Calculated properties

Compound; Case; Theory; Remark; Result
single gas-phase pair of neutral Li and Ne atoms; energies in the center-of-mass system, collision at zero impact parameter, lowest state found; scalar-relativistic Hartree-Fock; not checked against measurements; "minimum internuclear distance at a collision energy of 1 eV 1.477 angstrom; minimum internuclear distance at a collision energy of 3 eV 1.234 angstrom; minimum internuclear distance at a collision energy of 10 eV 0.994 angstrom; minimum internuclear distance at a collision energy of 30 eV 0.780 angstrom; minimum internuclear distance at a collision energy of 100 eV 0.529 angstrom; minimum internuclear distance at a collision energy of 300 eV 0.3117 angstrom"
an isolated pair of neutral Se and Kr atoms; lowest electronic state found, head-on collision, by centre-of-mass energy; scalar-relativistic r2SCAN; not checked against measurements; "minimum internuclear distance at a collision energy of 1000 eV 0.616 angstrom; minimum internuclear distance at a collision energy of 3000 eV 0.431 angstrom"
an isolated pair of neutral He and Au atoms; lowest electronic state found, head-on collision, by centre-of-mass energy; scalar-relativistic r2SCAN; not checked against measurements; "minimum internuclear distance at a collision energy of 1 eV 1.708 angstrom; minimum internuclear distance at a collision energy of 3 eV 1.408 angstrom; minimum internuclear distance at a collision energy of 10 eV 1.139 angstrom; minimum internuclear distance at a collision energy of 30 eV 0.911 angstrom; minimum internuclear distance at a collision energy of 100 eV 0.672 angstrom; minimum internuclear distance at a collision energy of 300 eV 0.4801 angstrom"
single gas-phase pair of neutral Ar and K atoms; energies in the center-of-mass system, collision at zero impact parameter, lowest state found; scalar-relativistic ωB97M-V; not checked against measurements; "minimum internuclear distance at a collision energy of 1 eV 2.391 angstrom; minimum internuclear distance at a collision energy of 3 eV 2.078 angstrom; minimum internuclear distance at a collision energy of 10 eV 1.725 angstrom; minimum internuclear distance at a collision energy of 30 eV 1.376 angstrom; minimum internuclear distance at a collision energy of 100 eV 0.990 angstrom; minimum internuclear distance at a collision energy of 300 eV 0.725 angstrom"
single gas-phase pair of neutral Pd and Sb atoms; energies in the center-of-mass system, collision at zero impact parameter, lowest state found; scalar-relativistic Hartree-Fock; not checked against measurements; "minimum internuclear distance at a collision energy of 1 eV 2.133 angstrom; minimum internuclear distance at a collision energy of 3 eV 1.967 angstrom; minimum internuclear distance at a collision energy of 10 eV 1.736 angstrom; minimum internuclear distance at a collision energy of 30 eV 1.499 angstrom; minimum internuclear distance at a collision energy of 100 eV 1.232 angstrom; minimum internuclear distance at a collision energy of 300 eV 0.975 angstrom"
single gas-phase pair of neutral C and La atoms; energies in the center-of-mass system, collision at zero impact parameter, lowest state found; scalar-relativistic LDA; not checked against measurements; "minimum internuclear distance at a collision energy of 1 eV 1.392 angstrom; minimum internuclear distance at a collision energy of 3 eV 1.351 angstrom; minimum internuclear distance at a collision energy of 10 eV 1.252 angstrom; minimum internuclear distance at a collision energy of 30 eV 1.099 angstrom; minimum internuclear distance at a collision energy of 100 eV 0.875 angstrom; minimum internuclear distance at a collision energy of 300 eV 0.648 angstrom"
single gas-phase pair of neutral Na and Pb atoms; energies in the center-of-mass system, collision at zero impact parameter, lowest state found; scalar-relativistic PBE0; "not checked against measurements; lacks spin-orbit coupling, which matters here"; "minimum internuclear distance at a collision energy of 1 eV 2.105 angstrom; minimum internuclear distance at a collision energy of 3 eV 1.915 angstrom; minimum internuclear distance at a collision energy of 10 eV 1.618 angstrom; minimum internuclear distance at a collision energy of 30 eV 1.329 angstrom; minimum internuclear distance at a collision energy of 100 eV 1.042 angstrom"
single gas-phase pair of neutral P and Nb atoms; energies in the center-of-mass system, collision at zero impact parameter, lowest state found; scalar-relativistic CCSD(T); "not checked against measurements; less sure, as one determinant describes the pair poorly"; minimum internuclear distance at a collision energy of 30 eV 1.283 angstrom
an isolated pair of neutral F and I atoms; lowest electronic state found, head-on collision, by centre-of-mass energy; scalar-relativistic CCSD(T); not checked against measurements; "minimum internuclear distance at a collision energy of 1 eV 1.513 angstrom; minimum internuclear distance at a collision energy of 3 eV 1.454 angstrom; minimum internuclear distance at a collision energy of 10 eV 1.330 angstrom; minimum internuclear distance at a collision energy of 30 eV 1.164 angstrom; minimum internuclear distance at a collision energy of 100 eV 0.946 angstrom; minimum internuclear distance at a collision energy of 300 eV 0.717 angstrom"
single gas-phase pair of neutral Co and Cd atoms; energies in the center-of-mass system, collision at zero impact parameter, lowest state found; scalar-relativistic r2SCAN; not checked against measurements; "minimum internuclear distance at a collision energy of 300 eV 0.836 angstrom; minimum internuclear distance at a collision energy of 1000 eV 0.610 angstrom; minimum internuclear distance at a collision energy of 3000 eV 0.4376 angstrom"
single gas-phase pair of neutral Ba and W atoms; energies in the center-of-mass system, collision at zero impact parameter, lowest state found; scalar-relativistic PBE0; not checked against measurements; "minimum internuclear distance at a collision energy of 300 eV 1.012 angstrom; minimum internuclear distance at a collision energy of 1000 eV 0.758 angstrom; minimum internuclear distance at a collision energy of 3000 eV 0.559 angstrom"
single gas-phase pair of neutral Ni and Pd atoms; energies in the center-of-mass system, collision at zero impact parameter, lowest state found; scalar-relativistic MP2; not checked against measurements; "minimum internuclear distance at a collision energy of 1000 eV 0.607 angstrom; minimum internuclear distance at a collision energy of 3000 eV 0.4356 angstrom"
an isolated pair of neutral Br and Rh atoms; lowest electronic state found, head-on collision, by centre-of-mass energy; scalar-relativistic PBE0; not checked against measurements; "minimum internuclear distance at a collision energy of 1000 eV 0.643 angstrom; minimum internuclear distance at a collision energy of 3000 eV 0.4624 angstrom"
single gas-phase pair of neutral I and W atoms; energies in the center-of-mass system, collision at zero impact parameter, lowest state found; scalar-relativistic PBE0; "not checked against measurements; lacks spin-orbit coupling, which matters here"; "minimum internuclear distance at a collision energy of 1 eV 2.044 angstrom; minimum internuclear distance at a collision energy of 3 eV 1.962 angstrom; minimum internuclear distance at a collision energy of 10 eV 1.792 angstrom; minimum internuclear distance at a collision energy of 30 eV 1.565 angstrom; minimum internuclear distance at a collision energy of 100 eV 1.273 angstrom"
single gas-phase pair of neutral Ne and Hg atoms; energies in the center-of-mass system, collision at zero impact parameter, lowest state found; scalar-relativistic MP2; not checked against measurements; "minimum internuclear distance at a collision energy of 1000 eV 0.534 angstrom; minimum internuclear distance at a collision energy of 3000 eV 0.364 angstrom"
single gas-phase pair of neutral Be and Ar atoms; energies in the center-of-mass system, collision at zero impact parameter, lowest state found; scalar-relativistic r2SCAN; not checked against measurements; "minimum internuclear distance at a collision energy of 1 eV 2.107 angstrom; minimum internuclear distance at a collision energy of 3 eV 1.620 angstrom; minimum internuclear distance at a collision energy of 10 eV 1.263 angstrom; minimum internuclear distance at a collision energy of 30 eV 0.996 angstrom; minimum internuclear distance at a collision energy of 100 eV 0.695 angstrom; minimum internuclear distance at a collision energy of 300 eV 0.4514 angstrom"
single gas-phase pair of neutral H and Y atoms; energies in the center-of-mass system, collision at zero impact parameter, lowest state found; scalar-relativistic PBE0; not checked against measurements; "minimum internuclear distance at a collision energy of 1000 eV 0.1792 angstrom; minimum internuclear distance at a collision energy of 3000 eV 0.0947 angstrom"
single gas-phase pair of neutral Ge and Re atoms; energies in the center-of-mass system, collision at zero impact parameter, lowest state found; scalar-relativistic PBE0; "not checked against measurements; lacks spin-orbit coupling, which matters here"; "minimum internuclear distance at a collision energy of 1 eV 1.817 angstrom; minimum internuclear distance at a collision energy of 3 eV 1.745 angstrom; minimum internuclear distance at a collision energy of 10 eV 1.598 angstrom; minimum internuclear distance at a collision energy of 30 eV 1.394 angstrom; minimum internuclear distance at a collision energy of 100 eV 1.128 angstrom"
single gas-phase pair of neutral La and Lu atoms; energies in the center-of-mass system, collision at zero impact parameter, lowest state found; scalar-relativistic CCSD(T); not checked against measurements; "minimum internuclear distance at a collision energy of 1 eV 2.166 angstrom; minimum internuclear distance at a collision energy of 3 eV 2.039 angstrom; minimum internuclear distance at a collision energy of 10 eV 1.820 angstrom; minimum internuclear distance at a collision energy of 30 eV 1.554 angstrom; minimum internuclear distance at a collision energy of 100 eV 1.257 angstrom; minimum internuclear distance at a collision energy of 300 eV 0.998 angstrom"
an isolated pair of neutral Si and Ir atoms; lowest electronic state found, head-on collision, by centre-of-mass energy; scalar-relativistic CCSD(T); not checked against measurements; minimum internuclear distance at a collision energy of 1000 eV 0.571 angstrom
an isolated pair of neutral Kr and Rh atoms; lowest electronic state found, head-on collision, by centre-of-mass energy; scalar-relativistic PBE0; not checked against measurements; "minimum internuclear distance at a collision energy of 1 eV 2.092 angstrom; minimum internuclear distance at a collision energy of 3 eV 1.901 angstrom; minimum internuclear distance at a collision energy of 10 eV 1.657 angstrom; minimum internuclear distance at a collision energy of 30 eV 1.408 angstrom; minimum internuclear distance at a collision energy of 100 eV 1.136 angstrom; minimum internuclear distance at a collision energy of 300 eV 0.902 angstrom"
an isolated pair of neutral La and Hg atoms; lowest electronic state found, head-on collision, by centre-of-mass energy; scalar-relativistic Hartree-Fock; not checked against measurements; "minimum internuclear distance at a collision energy of 1 eV 2.679 angstrom; minimum internuclear distance at a collision energy of 3 eV 2.352 angstrom; minimum internuclear distance at a collision energy of 10 eV 1.973 angstrom; minimum internuclear distance at a collision energy of 30 eV 1.635 angstrom; minimum internuclear distance at a collision energy of 100 eV 1.307 angstrom; minimum internuclear distance at a collision energy of 300 eV 1.046 angstrom"
single gas-phase pair of neutral Ag and Pt atoms; energies in the center-of-mass system, collision at zero impact parameter, lowest state found; scalar-relativistic ωB97M-V; "not checked against measurements; lacks spin-orbit coupling, which matters here"; "minimum internuclear distance at a collision energy of 1 eV 2.006 angstrom; minimum internuclear distance at a collision energy of 3 eV 1.908 angstrom; minimum internuclear distance at a collision energy of 10 eV 1.725 angstrom; minimum internuclear distance at a collision energy of 30 eV 1.504 angstrom; minimum internuclear distance at a collision energy of 100 eV 1.233 angstrom"
single gas-phase pair of neutral Rh and Pd atoms; energies in the center-of-mass system, collision at zero impact parameter, lowest state found; scalar-relativistic LDA; not checked against measurements; "minimum internuclear distance at a collision energy of 1 eV 1.776 angstrom; minimum internuclear distance at a collision energy of 3 eV 1.711 angstrom; minimum internuclear distance at a collision energy of 10 eV 1.575 angstrom; minimum internuclear distance at a collision energy of 30 eV 1.387 angstrom; minimum internuclear distance at a collision energy of 100 eV 1.144 angstrom; minimum internuclear distance at a collision energy of 300 eV 0.917 angstrom"
single gas-phase pair of neutral In and Pb atoms; energies in the center-of-mass system, collision at zero impact parameter, lowest state found; scalar-relativistic PBE0; "not checked against measurements; lacks spin-orbit coupling, which matters here"; "minimum internuclear distance at a collision energy of 1 eV 2.176 angstrom; minimum internuclear distance at a collision energy of 3 eV 2.043 angstrom; minimum internuclear distance at a collision energy of 10 eV 1.814 angstrom; minimum internuclear distance at a collision energy of 30 eV 1.566 angstrom; minimum internuclear distance at a collision energy of 100 eV 1.286 angstrom"
single gas-phase pair of neutral Co and Ru atoms; energies in the center-of-mass system, collision at zero impact parameter, lowest state found; scalar-relativistic PBE0; not checked against measurements; "minimum internuclear distance at a collision energy of 1 eV 1.698 angstrom; minimum internuclear distance at a collision energy of 3 eV 1.609 angstrom; minimum internuclear distance at a collision energy of 10 eV 1.428 angstrom; minimum internuclear distance at a collision energy of 30 eV 1.234 angstrom; minimum internuclear distance at a collision energy of 100 eV 1.009 angstrom; minimum internuclear distance at a collision energy of 300 eV 0.802 angstrom"
isolated Se⁰–Se⁰ atom pair; energies in the center-of-mass system, collision at zero impact parameter, lowest state found; scalar-relativistic LDA; not checked against measurements; "minimum internuclear distance at a collision energy of 1000 eV 0.607 angstrom; minimum internuclear distance at a collision energy of 3000 eV 0.4225 angstrom"
single gas-phase pair of neutral Cr and Rb atoms; energies in the center-of-mass system, collision at zero impact parameter, lowest state found; scalar-relativistic LDA; not checked against measurements; "minimum internuclear distance at a collision energy of 1 eV 2.095 angstrom; minimum internuclear distance at a collision energy of 3 eV 1.873 angstrom; minimum internuclear distance at a collision energy of 10 eV 1.591 angstrom; minimum internuclear distance at a collision energy of 30 eV 1.323 angstrom; minimum internuclear distance at a collision energy of 100 eV 1.040 angstrom; minimum internuclear distance at a collision energy of 300 eV 0.805 angstrom"
single gas-phase pair of neutral He and Cu atoms; energies in the center-of-mass system, collision at zero impact parameter, lowest state found; scalar-relativistic ωB97M-V; not checked against measurements; "minimum internuclear distance at a collision energy of 1000 eV 0.2231 angstrom; minimum internuclear distance at a collision energy of 3000 eV 0.1239 angstrom"
single gas-phase pair of neutral Na and Cl atoms; energies in the center-of-mass system, collision at zero impact parameter, lowest state found; scalar-relativistic LDA; not checked against measurements; "minimum internuclear distance at a collision energy of 1 eV 1.613 angstrom; minimum internuclear distance at a collision energy of 3 eV 1.541 angstrom; minimum internuclear distance at a collision energy of 10 eV 1.371 angstrom; minimum internuclear distance at a collision energy of 30 eV 1.105 angstrom; minimum internuclear distance at a collision energy of 100 eV 0.806 angstrom; minimum internuclear distance at a collision energy of 300 eV 0.593 angstrom"
isolated Cd⁰–Cd⁰ atom pair; energies in the center-of-mass system, collision at zero impact parameter, lowest state found; scalar-relativistic LDA; not checked against measurements; "minimum internuclear distance at a collision energy of 1000 eV 0.712 angstrom; minimum internuclear distance at a collision energy of 3000 eV 0.515 angstrom"
an isolated pair of neutral Hg and Tl atoms; lowest electronic state found, head-on collision, by centre-of-mass energy; scalar-relativistic MP2; not checked against measurements; minimum internuclear distance at a collision energy of 300 eV 1.071 angstrom